First-principles data

formula  space group  case  functional  remark  result
BN  F-43m  Fe on B's site, charge -1, spin 2, about D2d symmetry, nucleus: N with 4 B at 1.56 to 1.59 Å, 3.0 Å from the atom with the most spin, mean of 8 alike  DD-PBE0 on HSE06 geometries  -  ¹⁴N isotropic hyperfine coupling constant 0.37 MHz; dipolar hyperfine coupling T of ¹⁴N (A∥ = A_iso + 2T) 0.21 MHz; e²Qq/h (¹⁴N) -0.19 MHz; Voronoi spin population of the atom 0.005 electrons
wurtzite AlN  P63mc  Mn on Al's site, charge -1, spin 5/2, about C3v symmetry, nucleus: N with 3 Al at 1.84 to 1.85 Å and 1 Mn at 2.08 Å, 2.08 Å from the atom with the most spin  r2SCAN on HSE06 geometries  in a test radical the isotropic part was over 25% off the all-electron value  ¹⁴N isotropic hyperfine coupling constant 1.95 MHz; dipolar hyperfine coupling T of ¹⁴N (A∥ = A_iso + 2T) 0.27 MHz
wurtzite GaN  P63mc  F on N's site next to Li on Ga's site, charge +1, spin 1/2, about Cs symmetry, nucleus: N with 4 Ga at 1.94 to 1.95 Å, 3.0 Å from the atom with the most spin  r2SCAN on HSE06 geometries  in a test radical the isotropic part was over 25% off the all-electron value  ¹⁴N isotropic hyperfine coupling constant 4.17 MHz; dipolar hyperfine coupling T of ¹⁴N (A∥ = A_iso + 2T) 3.08 MHz